Simulation summary

compound, symmetry, system, theory, result, measured
ferroelectric LiTaO₃, -, "(0001) biaxial strain, ε = -1%", PBE0@PBE, computed smallest direct gap 6.306 eV, unstrained LiTaO3 (R3c): smallest direct gap 4.9 eV (298 K)
K₂NaAlAs₂, Ibam, -, HSE06@PBE, computed smallest direct gap 1.886 eV, -
SnSe, -, "sheet, constrained to the GeSe lattice", LDA, computed smallest direct gap 1.224 eV, -
SiSnO4, Cmmm, -, RPBE, computed smallest direct gap 1.662 eV, -
HfZrS₄, -, sheet, LDA, computed smallest direct gap 1.012 eV, -
Ba2CoSi2O7, P-421m, spins alternating (100) planes, r2SCAN0, computed smallest direct gap 5.708 eV; largest local magnetic moment (spin contribution) 2.741 μB, -
HfZrSn₂S₈, C2/m, [010] axis strained uniaxially by +0.5%, PBEsol, computed smallest direct gap 0.222 eV, -
InSe, Pnnm, constrained to the InS lattice, WC, computed smallest direct gap 1.246 eV, "unstrained InSe (rhombohedral, R3m): smallest direct gap 1.35 eV"
HgZnS₂, P3m1, "+1.6% biaxial strain in (0001), no Poisson relaxation", PBE0@PBE, computed smallest direct gap 1.930 eV, -
GaAl3As4, P-4m2, -, GW (G₀W₀@PBE), computed smallest direct gap 1.942 eV, "Ga0.25Al0.75As (alloy, F-43m): smallest direct gap 2.42 eV (300 K, Schottky barrier photoresponse)"
SnSiGe₂O₈, P1̄, "(001) biaxial strain, ε = +1%", GW (G₀W₀@PBE), computed smallest direct gap 3.774 eV, -
Zr2N2S, P63/mmc, +3% uniaxial strain along [1-100], HSE06@PBE, computed smallest direct gap 2.779 eV, -